Calculations on a neutral B interstitial in MoCuAl10 (P-1) (36-atom cell) with HSE06 yield an electronic density of states near the Fermi level (within about 0.4 eV) of 0.364 states/eV per atom.
Calculations on the Rh-In compound Rh$_3$In (No. 139) with WC yield an electronic density of states near the Fermi level (within about 0.4 eV) of 1.040 states/eV per atom.
Calculations on Ir7Al (Immm) with PBEsol yield an electronic density of states near the Fermi level (within about 0.4 eV) of 0.818 states/eV per atom.
Calculations on a neutral Hf vacancy (next to 6 N) in Hf3AlCN (P-3m1) (48-atom cell) with r2SCAN yield an electronic density of states near the Fermi level (within about 0.4 eV) of 0.308 states/eV per atom.
Calculations on Sn$_\text{Bi}$ (12-fold site) in Ba-Ga-Bi compound Ba$_2$GaBi$_5$ (No. 107) (1/20 substitution) with r2SCAN (remark: doubtful) yield an electronic density of states near the Fermi level (within about 0.4 eV) of 0.439 states/eV per atom.
Calculations on Co2ZrSi2 (I4/mmm) with LDA yield an electronic density of states near the Fermi level (within about 0.4 eV) of 0.599 states/eV per atom.
Calculations on V$_\text{Au}^{×}$ (next to 5 Sb and 1 Sn) in gold tin antimonide Au$_3$SnSb$_2$ (No. 139) (30-atom supercell) with r2SCAN yield an electronic density of states near the Fermi level (within about 0.4 eV) of 0.390 states/eV per atom.
Calculations on Pd$_\text{Ru}$ in B2 ruthenium aluminide (1/16 substitution) with r²SCAN+rVV10 yield an electronic density of states near the Fermi level (within about 0.4 eV) of 0.681 states/eV per atom.
Calculations on the titanium iron aluminum silicide Ti$_3$FeAl$_3$Si$_2$ (No. 189) with HSE06 yield an electronic density of states near the Fermi level (within about 0.4 eV) of 0.445 states/eV per atom.
Calculations on Pb substituting for V in C15 TaV2 (Fd-3m) (1 in 16) with HSE06 yield an electronic density of states near the Fermi level (within about 0.4 eV) of 0.492 states/eV per atom.
Calculations on Ba3ScTi2O9 (P-3m1) with vdW-DF-C09 yield an electronic density of states near the Fermi level (within about 0.4 eV) of 0.542 states/eV per atom and a largest on-site spin moment of 0.001 μ_B.
Calculations on V$_\text{Se}^{×}$ (site 5 of 5) in zirconium tantalum platinum selenide ZrTa$_2$Pt$_2$Se$_{10}$ (No. 164) (45-atom supercell) with r²SCAN+D3(BJ) yield an electronic density of states near the Fermi level (within about 0.4 eV) of 0.324 states/eV per atom.
Calculations on Zn$_\text{Ta}^{×}$ in Ta-Mo-Zn compound Ta$_2$MoZn (No. 123) (32-atom supercell) with HSE06 yield an electronic density of states near the Fermi level (within about 0.4 eV) of 0.450 states/eV per atom.
With HSE06, we obtain for Nb4Co2Ag (Cmmm) an electronic density of states near the Fermi level (within about 0.4 eV) of 0.620 states/eV per atom, a Voigt–Reuss–Hill shear modulus of 104.5 GPa, an isotropic Young's modulus in the Voigt–Reuss–Hill (VRH) scheme of 267.5 GPa, a frequency of the highest optical mode at Γ in the computed cell of 346.1 cm^-1, a mixing energy relative to Nb$_4$Co$_3$ and Nb$_4$Ag$_3$ in the P6/mmm structure of 73.90 meV/atom and a Poisson's ratio (Voigt–Reuss–Hill average) of 0.280.
With HSE06, we obtain for V$_\text{Co}^{×}$ (site 2 of 7) in PdCo$_7$Si$_2$Ge$_2$ (No. 6) (24-atom supercell) an electronic density of states near the Fermi level (within about 0.4 eV) of 0.205 states/eV per atom, a spin polarisation of the electronic states near the Fermi level of 7.56 %, a total magnetic moment per cell of 16.77 μ_B and a largest on-site spin moment of 1.877 μ_B.
With PBEsol, we obtain for Cr$_\text{Cu}$ in La$_2$CuO$_4$ (lanthanum cuprate) (No. 64) (1/4 substitution) an electronic density of states near the Fermi level (within about 0.4 eV) of 0.128 states/eV per atom, a spin polarisation of the electronic states near the Fermi level of 31.91 %, a total magnetic moment per cell of 3.008 μ_B and a largest on-site spin moment of 2.326 μ_B.